Formula; Space group; System; Theory; Remark; Isotropic ²⁷Al HFCC [MHz]; ²⁷Al anisotropic hyperfine constant b (A∥ = a + 2b) [MHz]
α-Al2O3; R-3c; Ga on Al's site, charge -1, spin 1/2, about C3 symmetry, nucleus: Al with 6 O at 1.85 to 1.99 Å, 3.37 Å from the atom with the most spin, mean of 3 alike; HSE06 hybrid DFT; "this charge is never the stable one; the isotropic part lacks core polarization"; 6.00; 0.54